Computed values

Calculations on PdPt in R-3m with DFT-HSE06 (remark: without LO-TO splitting) yield a highest optical phonon frequency at Γ of 212 cm⁻¹.

Calculations on Rb2In2PbSn in P4mm (+1.8% [001]/[110] shear strain) with DFT-HSE06 (remark: without LO-TO splitting) yield a highest optical phonon frequency at Γ of 138 cm⁻¹.